Compound	Case	Method	Remark	Result
solid Al(NMe3)H3	hypothetical molecular crystal isostructural with the Ga analogue, space group R3m, 1 f.u. per primitive cell	r²SCAN-D4//rev-vdW-DF2	the same calculation in rev-vdW-DF2 missed its lab check on differences between like compounds; melting and decomposition are ignored; this method overstates metal-organics' vapor pressures, on average over tenfold; the crystal has an imaginary mode	log10 of the vapor pressure in Pa at 0 °C 1.0; log10 of the vapor pressure in Pa at 25 °C 2.0; log10 of the vapor pressure in Pa at 50 °C 2.8; log10 of the vapor pressure in Pa at 100 °C 4.2; sublimation temperature T_sub at a vapour pressure of 1 mmHg 302 K
solid Zn2(C8H18NO)2(Et)2 (C8H18NO has SMILES CC(CN(C)C)C(C)(C)[O-])	molecular solid, space group: P21/c, formula units per primitive cell: 2	r²SCAN+rVV10//rev-vdW-DF2	the same calculation in rev-vdW-DF2 missed its lab check on differences between like compounds; melting and decomposition are ignored	log10 of the vapor pressure in Pa at 25 °C -6.4; log10 of the vapor pressure in Pa at 125 °C -0.3; log10 of the vapor pressure in Pa at 175 °C 1.7; log10 of the vapor pressure in Pa at 225 °C 3.4; sublimation temperature T_sub at a vapour pressure of 1 mmHg 459 K
solid B3N3H6 (SMILES B1NBNBN1)	crystal type: molecular, space group: P43212, formula units per primitive cell: 4	rev-vdW-DF2	this method missed its lab check on differences between like compounds; melting and decomposition are ignored; this functional's sublimation energies depend on the pseudopotentials	log10 of the vapor pressure in Pa at -100 °C -1.8; log10 of the vapor pressure in Pa at -50 °C 1.6; log10 of the vapor pressure in Pa at 0 °C 3.8; log10 of the vapor pressure in Pa at 25 °C 4.6; sublimation temperature T_sub at a vapour pressure of 1 mmHg 233 K
solid Hf(C4H9Se)2(C5H5)2 (C4H9Se has SMILES CC(C)(C)[Se-])	molecular crystal, space group P41212, 4 formula units per primitive cell, hypothetical packing copied from the Zr analogue	r²SCAN+rVV10//rev-vdW-DF2	the same calculation in rev-vdW-DF2 missed its lab check on differences between like compounds; melting and decomposition are ignored	log10 of the vapor pressure in Pa at 25 °C -6.7; log10 of the vapor pressure in Pa at 150 °C 0.4; log10 of the vapor pressure in Pa at 200 °C 2.2; log10 of the vapor pressure in Pa at 250 °C 3.6; sublimation temperature T_sub at a vapour pressure of 1 mmHg 471 K
solid Ni(C12H28NP2Se)2 (C12H28NP2Se has SMILES CC(C)P(N=P([Se-])(C(C)C)C(C)C)C(C)C)	molecular solid, space group: P21/c, formula units per primitive cell: 2	rev-vdW-DF2	this method missed its lab check on differences between like compounds; melting and decomposition are ignored; this method overstates metal-organics' vapor pressures, on average over tenfold; this functional's sublimation energies depend on the pseudopotentials	log10 of the vapor pressure in Pa at 25 °C -15.0; log10 of the vapor pressure in Pa at 275 °C 0.8; log10 of the vapor pressure in Pa at 325 °C 2.3; log10 of the vapor pressure in Pa at 375 °C 3.6; sublimation temperature T_sub at a vapour pressure of 1 mmHg 592 K
solid phase of SiCl4	molecular solid in P21/c, primitive cell of 4 formula units, assumed to pack like the corresponding germanium compound	PBE0-D4//rev-vdW-DF2	the same calculation in rev-vdW-DF2 missed its lab check on differences between like compounds; melting and decomposition are ignored	log10 of the vapor pressure in Pa at -100 °C -1.8; log10 of the vapor pressure in Pa at -50 °C 1.5; log10 of the vapor pressure in Pa at 0 °C 3.6; log10 of the vapor pressure in Pa at 25 °C 4.4; sublimation temperature T_sub at a vapour pressure of 1 mmHg 235 K
solid Ag(C10H10F7O2)(PEt3) (C10H10F7O2 has SMILES CC(C)(C)C(=O)C=C([O-])C(F)(F)C(F)(F)C(F)(F)F)	molecular crystal, space group Pbcn, 8 formula units per primitive cell	rev-vdW-DF2	this method missed its lab check on differences between like compounds; melting and decomposition are ignored; this method overstates metal-organics' vapor pressures, on average over tenfold; a very soft mode may overstate the entropy and pressure; this functional's sublimation energies depend on the pseudopotentials	log10 of the vapor pressure in Pa at 25 °C -4.7; log10 of the vapor pressure in Pa at 100 °C 0.1; log10 of the vapor pressure in Pa at 150 °C 2.3; log10 of the vapor pressure in Pa at 200 °C 4.1; sublimation temperature T_sub at a vapour pressure of 1 mmHg 418 K
solid C6H16F4N2Si (SMILES C[N+]1(C)CC[N+](C)(C)[Si-2]1(F)(F)(F)F)	crystal type: molecular, space group: P21, formula units per primitive cell: 2	PBE0-D4//rev-vdW-DF2	the same calculation in rev-vdW-DF2 missed its lab check on differences between like compounds; melting and decomposition are ignored	log10 of the vapor pressure in Pa at 25 °C -3.6; log10 of the vapor pressure in Pa at 150 °C 2.0; log10 of the vapor pressure in Pa at 200 °C 3.4; log10 of the vapor pressure in Pa at 250 °C 4.5; sublimation temperature T_sub at a vapour pressure of 1 mmHg 428 K